compound & space group & theory & electric field gradient V$_{zz}$ at Pt [×10²¹ V/m²] & EFG asymmetry (Pt) \\
\hline
Pt$_{2}$MgB & P6$_{2}$22 & r2SCAN & 18.0 & 0.79 \\